First-principles data

Crystal & System & Method & Remark & Relaxed vertical depth of the Ar left in or on the host, below its highest atom, negative above [Å] & Distance from the Ar that stays to the nearest Mg atom (after relaxing) [Å] & Count of broken slab bonds among the remaining atoms after relaxation & new-bond count of the slab between retained atoms, after relaxing \\
\hline
bare MgO(100) & one impact of a neutral 50 eV Ar atom, incident along the normal, aimed at a point 0.1 Å from the middle of the widest gap between the top atoms, on a line that passes 1.40 Å from O at the top and 1.45 Å from Mg at the top, slab at 0 K & PBEsol molecular dynamics & not checked against measurements; one trajectory, not a mean & 3.0 & 2.23 & 4 & 0.00 \\